Calculated properties

Compound  Space group  Method  E_form [eV per atom]  measured
ZrSiO4  P-3m1  RPBE  -2.8  ZrSiO4 (phase not stated): formation enthalpy = -2036 kJ/mol (298 K)